Simulation summary

We ran r2SCAN+rVV10 on a C atom (bonded to O and 2 C, and to 2 Mo of the surface) of intact adsorbed acetylacetone (enol) on clean Mo(110) surface (adsorbed at an areal density of 0.89/nm²) and found that its bonded C–O distance is 1.45 Å, its shortest C–C bond length is 1.46 Å, its longest C–C bond length is 1.50 Å, its minimum C–Mo bond distance to the substrate is 2.40 Å, its longest adsorbate–surface C–Mo bond is 2.52 Å and its height h above the top non-H atom of the adsorbate-free slab is 2.0 Å.
We ran r2SCAN+rVV10 on a C atom (bonded to O and Mo; one of 4 alike) of intact adsorbed Mo(CO)6 on structurally distorted (100)-oriented cubic TaN with a bare surface (adsorbed at an areal density of 0.65/nm²) (remark: the thin slab distorts; the surface is metastable, as it has a lower form) and found that its bonded C–O distance is 1.14 Å, its bonded C–Mo distance is 2.03 Å and its height h above the top non-H atom of the adsorbate-free slab is 3.8 Å.
When a C atom (bonded to O and 2 C; one of 2 alike) of intact adsorbed acetylacetone (enol) on surface-fluorinated (-111)-oriented monoclinic HfO2 (fluorine areal density 18.3 nm⁻²) (adsorbed at an areal density of 0.76/nm²) is calculated with r2SCAN+rVV10 (remark: the surface is metastable, as it has a lower form; a bond of the surface opens), the bonded C–O distance is 1.29 Å, the shortest C–C bond length is 1.39 Å, the longest C–C bond length is 1.49 Å and the height h above the top non-H atom of the adsorbate-free slab is 1.9 Å.
We ran r2SCAN+rVV10 on a C atom (in CO; bonded to O, and to Ir of the surface; one of 2 alike) of reacted CoCp(CO)2 (split into C5H5Co (on Ir) and 2 × CO (on Ir)) on clean Ir(111) surface (adsorbed at an areal density of 0.98/nm²) (remark: other products may be lower) and found that its bonded C–O distance is 1.15 Å, its adsorbate–surface C–Ir bond length is 1.83 Å and its height h above the top non-H atom of the adsorbate-free slab is 2.0 Å.
We ran r2SCAN on C on O's site next to Cl on O's site in monoclinic ZrO2 [P21/c] (charge +3, at a 3-fold site of O, C1 symmetry) and found that its defect bond length d_C-O (shortest) is 1.443 Å and its total magnetic moment (spin contribution) is 0 Bohr magnetons.
We ran r2SCAN+rVV10 on a C atom (bonded to O and W, and to 3 Ru of the surface; one of 2 alike) of intact adsorbed W(CO)6 on clean Ru(0001) surface (adsorbed at an areal density of 0.99/nm²) (remark: at best metastable, as a reacted form is lower) and found that its bonded C–O distance is 1.25 Å, its bonded C–W distance is 2.40 Å, its minimum C–Ru bond distance to the substrate is 2.05 Å, its longest adsorbate–surface C–Ru bond is 2.22 Å and its height h above the top non-H atom of the adsorbate-free slab is 1.5 Å.
We ran r2SCAN on an interstitial C atom (C_i) in low quartz (silica) (C1-symmetric defect with net charge -1) and found that its C-O bond distance at the defect site is 1.345 Å and its total magnetic moment (spin contribution) is 1 Bohr magnetons.
When a C atom (bonded to O and Cr; one of 4 alike) of intact adsorbed Cr(CO)6 on clean NiAl(110) slab (adsorbed at an areal density of 1.08/nm²) is calculated with r2SCAN+rVV10 (remark: at best metastable, as a reacted form is lower), the bonded C–O distance is 1.14 Å, the bonded C–Cr distance is 1.91 Å and the height h above the top non-H atom of the adsorbate-free slab is 2.8 Å.
When a C atom (in C5MoO5; bonded to O and Mo, and to 2 Ru and Al of the surface) of reacted Mo(CO)6 (split into C5MoO5 (on Al and Ru) and CO (on Al and Ru)) on clean RuAl(110) slab (adsorbed at an areal density of 1.00/nm²) is calculated with r2SCAN+rVV10 (remark: other products may be lower), the bonded C–O distance is 1.24 Å, the bonded C–Mo distance is 2.09 Å, the minimum C–Ru bond distance to the substrate is 2.16 Å, the longest adsorbate–surface C–Ru bond is 2.28 Å, the adsorbate–surface C–Al bond length is 2.22 Å and the height h above the top non-H atom of the adsorbate-free slab is 1.6 Å.
When a C atom (in CO; bonded to O, and to Ge of the surface) of reacted Mo(CO)6 (split into C5MoO5 (on Ge) and CO (on Ge)) on pristine p(2×2)-reconstructed Ge(100) with buckled dimers (adsorbed at an areal density of 0.78/nm²) is calculated with r2SCAN+rVV10 (remark: other products may be lower), the bonded C–O distance is 1.14 Å, the adsorbate–surface C–Ge bond length is 1.97 Å and the height h above the top non-H atom of the adsorbate-free slab is 1.1 Å.
When a C atom (in C5HF6O2; bonded to O and 2 C; one of 2 alike) of reacted hexafluoroacetylacetone (enol) (split into C5HF6O2 (on In and Zn) and H (on O)) on bare amorphous InGaZnO4 (coverage 0.86 per nm²) is calculated with r2SCAN+rVV10 (remark: one small patch, and a learned potential made the glass; other products may be lower), the bonded C–O distance is 1.24 Å, the shortest C–C bond length is 1.42 Å, the longest C–C bond length is 1.55 Å and the height h above the top non-H atom of the adsorbate-free slab is 1.0 Å.
When a C atom (bonded to O and Co, and to Co of the surface) of intact adsorbed CoCp(CO)2 on clean Si-Co-Si trilayer-terminated CoSi2(111) (adsorbed at an areal density of 0.91/nm²) is calculated with r2SCAN+rVV10 (remark: partly dissociated, with a bond stretched by over 18%), the bonded C–O distance is 1.18 Å, the bonded C–Co distance is 2.07 Å, the adsorbate–surface C–Co bond length is 1.80 Å and the height h above the top non-H atom of the adsorbate-free slab is 1.6 Å.
We ran r2SCAN+rVV10 on a C atom (in C5MoO5; bonded to O and Mo; one of 5 alike) of reacted Mo(CO)6 (split into C5MoO5 (on Si) and CO (on Si)) on pristine p(2×2)-reconstructed Si(100) with buckled dimers (adsorbed at an areal density of 0.85/nm²) (remark: other products may be lower) and found that its bonded C–O distance is 1.15 Å, its bonded C–Mo distance is 2.04 Å and its height h above the top non-H atom of the adsorbate-free slab is 2.0 Å.
We ran r2SCAN+rVV10 on a C atom (bonded to O and 2 C, and to N of the surface) of intact adsorbed hexafluoroacetylacetone (enol) on β-Si3N4(0001) surface with 6.0 NH2 and 6.0 NH groups per nm² (adsorbed at an areal density of 0.67/nm²) (remark: at best metastable, as a reacted form is lower) and found that its bonded C–O distance is 1.37 Å, its shortest C–C bond length is 1.49 Å, its longest C–C bond length is 1.55 Å, its adsorbate–surface C–N bond length is 1.55 Å and its height h above the top non-H atom of the adsorbate-free slab is 1.4 Å.
When a C atom (in a molecule with no bond to the surface; bonded to O and 2 C; one of 2 alike) of intact adsorbed acetylacetone (enol) on hydroxylated α-Al2O3(0001) termination with 15.3 μ-OH/nm² (adsorbed at an areal density of 0.73/nm²) is calculated with r2SCAN+rVV10, the bonded C–O distance is 1.26 Å, the shortest C–C bond length is 1.43 Å, the longest C–C bond length is 1.49 Å and the height h above the top non-H atom of the adsorbate-free slab is 2.9 Å.
When a C atom (bonded to O and Ni; one of 4 alike) of gaseous tetracarbonylnickel (Ni(CO)4) (isolated, in vacuum) is calculated with r2SCAN+rVV10, the bonded C–O distance is 1.14 Å and the bonded C–Ni distance is 1.79 Å.